Calculated properties

| compound | space group | case | theory | work function [eV] |
|---|---|---|---|---|
| W2Al5 | No. 127 | (100)-oriented surface, 13.7 Å thin film | DFT (r2SCAN) | 4.59 |